Computed values

Calculations on MgCo2Ge [Fm-3m] with r²SCAN yield a calculated bandgap energy of 0.00 eV.
With HSE06, we obtain for monoclinic O6ThTi2 [C2/c] (spin-paired calculation) a calculated bandgap energy of 4.97 eV.
With HSE06, we obtain for cubic BiCs3Te3 [P213] a calculated bandgap energy of 2.22 eV.
With HSE06, we obtain for rhombohedral Ca2Li2MgSn2Te6 [R3m] a calculated bandgap energy of 1.14 eV.
Calculations on CsNaCa2Re2O10 [P21/m] with HSE06 yield a calculated bandgap energy of 3.25 eV.
Calculations on monoclinic Ba22O39Rb2Si8 [P2/m] with HSE06 yield a calculated bandgap energy of 4.00 eV.
With r²SCAN, we obtain for monoclinic Ba2HfS5 [P2] a calculated bandgap energy of 0.57 eV.
With r²SCAN, we obtain for SnO2 [P321] a calculated bandgap energy of 1.82 eV. In the lab, SnO2 (tetragonal, P42/mnm) shows a band gap of 3.6 eV.